Computed values

Formula	Symmetry	System	Functional	Unit-cell edge length a [Å]	Cell parameter along the c axis [Å]	Mass per unit volume [g cm⁻³]	Average nearest-neighbor distance ⟨d_NN⟩ [Å]	Minimum distance from O to its nearest neighbors [Å]	Longest O–neighbour distance in the first coordination sphere [Å]
Cd1 O4 Zn3	P3m1	+1.5% [0001] uniaxial strain	GGA-PBEsol	3.272	11.03	6.046	1.987	1.944	2.201